{"compound": "Ca5PoSe4", "space_group": "I4/m", "method": "r²SCAN+rVV10", "formation enthalpy [eV atom⁻¹]": -2.16}
{"compound": "LaSc2Zn", "space_group": "P4/mmm", "method": "r2SCAN meta-GGA", "⟨q_Bader⟩(La) [e]": -0.21, "⟨q_Bader⟩(Sc) [e]": 0.99, "⟨q_Bader⟩(Zn) [e]": -1.77}
{"compound": "CaScGaS4", "space_group": "Imma", "method": "r2SCAN meta-GGA", "V_zz(Ca) [×10²¹ V/m²]": -1.44, "asymmetry parameter of the electric field gradient at Ca": 0.90, "unsigned quadrupole coupling constant (QCC) of Ca [MHz]": 1.42, "highest zero-field quadrupole resonance frequency of the Ca nuclei [MHz]": 0.278, "V_zz(Sc) [×10²¹ V/m²]": -2.23, "asymmetry parameter of the electric field gradient at Sc": 0.70}
{"compound": "La2YCoBi", "space_group": "P4/mmm", "method": "r²SCAN+rVV10", "⟨q_Bader⟩(La) [e]": 0.95, "⟨q_Bader⟩(Y) [e]": 1.54, "⟨q_Bader⟩(Co) [e]": -1.62, "⟨q_Bader⟩(Bi) [e]": -1.81}
{"compound": "SrAg2CoF8", "space_group": "P1", "method": "r²SCAN+U", "conduction-band effective mass [m_e]": 6.90}
{"compound": "SrPdAl3", "space_group": "I4mm", "method": "r2SCAN meta-GGA", "CIELAB lightness L*": 84, "a*": 1, "b* value": 14, "chroma C*": 14}
{"compound": "CaNiCu", "space_group": "Cm", "method": "r2SCAN meta-GGA", "interband imaginary permittivity ε″ at 3 eV": 8.2, "interband imaginary permittivity ε″ at 5 eV": 4.5}
{"compound": "C5H5Br2N3", "space_group": "Pbcn", "method": "r²SCAN+rVV10", "theoretical bandgap energy [eV]": 2.88}